First-principles data

At the DFT-PBEsol level, the point defect Se$_{N}$ in Hf6 N2 O1 in P-31m, trigonal (on 1 of 6 sublattice sites) shows a ΔE$_{sub}$ of 3.26 eV.